crystal & symmetry & system & theory & remark & result \\
\hline
interstitial O near the interface of amorphous SiO2 on amorphous InGaZnO4 & - & 6.2 Å into the amorphous InGaZnO4 from interface 2, bonded to 1 In + 1 O + 1 Zn at charge +2, bonded to 2 Ga + 1 In + 1 Zn at charge -2, Fermi level at the VBM of amorphous InGaZnO4, against O2 molecules & HSE06 & one site in one model; not checked against measurements & formation energy (charge +1) 0.17 eV; formation energy (charge -1) 3.73 eV \\
pair of neutral Al and Sc atoms in vacuum & - & spin-polarized (unrestricted), lowest state found & scalar-relativistic r2SCAN & - & expectation value of S² (1.6 Å apart) 0.00; expectation value of S² (1.8 Å apart) 2.03; expectation value of S² (2 Å apart) 2.06; expectation value of S² (2.2 Å apart) 6.00; expectation value of S² (2.4 Å apart) 2.59 \\
tantalum monophosphide (TaP) & No. 109 & isolated [110] nanowire with a diameter of 0.41 nm, made, 4 atoms/cell, cell formula Ta$_{2}$P$_{2}$ & r2SCAN & magnetic here, unlike the bulk, perhaps spuriously & density of states at the Fermi level 0.441 states/(eV atom) \\
a shorted capacitor of wurtzite Al0.67Sc0.33N (0001) between TiN(001) electrodes & - & 8 cation planes thick, ordered alloy with zigzag chains of the rarer cation, rock-salt TiN strained to fit the film, abrupt single-domain model & PBEsol with a finer k-mesh on r2SCAN+rVV10 geometries & the same calculation in r2SCAN+rVV10 missed its lab check; the electrode is strained by up to 5.6%; a band edge is near the Fermi level in r2SCAN+rVV10, so carriers may spill into the film; includes any change in the interface's bonding & change in the electron barrier on polarization switching (pointing away from the electrode minus toward it) 0.90 eV \\
Co(0001) with 7.1 Cl/nm² on the terrace & - & etch step *CoCl + *Cl → CoCl2(g) (the Co is an adatom, and takes Cl from the terrace), 0.84 nm^2 surface supercell & r2SCAN+rVV10 & the open-shell product is less sure & zero-point correction to the reaction energy (to the separated products) -0.03 eV \\
bare (111)-oriented rhodium surface & - & Cl atom (in ClSi; bonded to Si) of reacted SiCl2 (split into ClSi (on Rh) and Cl (on Rh)), areal coverage of 1.01 per square nanometer & PBEsol ΔSCF on r2SCAN+rVV10 geometries & not checked against measurements; other products may be lower & core-level Cl 2p3/2 binding-energy shift (relative to Cl bonded to Si in gaseous SiCl2, after adding the adsorbate-free surface's work function) -1.87 eV \\
scandium trialuminide (Al$_{3}$Sc) & No. 221 & random substitution of aluminum by scandium, 12.0 defects per 100 lattice sites, i.e. 16% of the Al sublattice, static lattice, directionally averaged & LDA + Kubo-Greenwood on PBEsol geometries & not checked against measurements & residual resistivity 121 μΩ cm; residual resistivity per defect concentration 10 μΩ cm per % of sites \\
rocksalt hafnium(IV) carbide & No. 225 & r2SCAN-relaxed structure & HSE06 + Boltzmann transport with a constant mean free path & not checked against measurements & transverse orbital magnetoresistance Δρ/ρ (averaged over three axes, with field times mean free path at 100 T nm) 1.2 %; transverse orbital magnetoresistance Δρ/ρ (averaged over three axes, with field times mean free path at 1000 T nm) 56 %; longitudinal orbital magnetoresistance Δρ/ρ (averaged over three axes, with field times mean free path at 100 T nm) 0.088 %; longitudinal orbital magnetoresistance Δρ/ρ (averaged over three axes, with field times mean free path at 1000 T nm) 1.7 % \\
gaseous MnO2Cl & - & name: chlorodioxomanganese & CCSD(T)//ωB97X-D3(BJ) & not checked against measurements; a ground state's spin is unsure; spin-contaminated & vertical ionization energy 11.53 eV; adiabatic ionization energy 11.31 eV; vertical electron affinity 2.92 eV \\
gallium mononitride (GaN) & - & copper incorporated on the gallium sublattice (Cu$_{\mathrm{Ga}}$), total magnetization (μB): 2 for q = 0, 1 for q = -1 & r2SCAN & such energies were too low in their lab check & vertical emission energy if radiative (electron capture at charge 0) 1.06 eV; vertical photoionization energy (electron release from charge -1) 1.78 eV; vertical emission energy if radiative (hole capture at charge -1) 0.59 eV; vertical photoionization energy (hole release from charge 0) 1.31 eV \\
Rb4Au7Sn2 & R-3m & r2SCAN structure & r2SCAN+SOC & - & ballistic conductance per area (across the (0001) plane) 0.193 ×10¹⁵ S/m²; ballistic conductance per area (across the (10-10) plane) 0.139 ×10¹⁵ S/m²; ballistic conductance per area (across the (11-20) plane) 0.138 ×10¹⁵ S/m²; ballistic conductance per area (across the (10-11) plane) 0.142 ×10¹⁵ S/m² \\
an isolated pair of neutral He and F atoms & - & lowest electronic state found, relative to the separate atoms & scalar-relativistic r2SCAN & not checked against measurements & interaction energy (0.6 Å apart) 24.94 eV; interaction energy (0.7 Å apart) 16.22 eV; interaction energy (0.8 Å apart) 11.27 eV; interaction energy (0.9 Å apart) 7.682 eV; interaction energy (1 Å apart) 5.073 eV; interaction energy (1.1 Å apart) 3.302 eV \\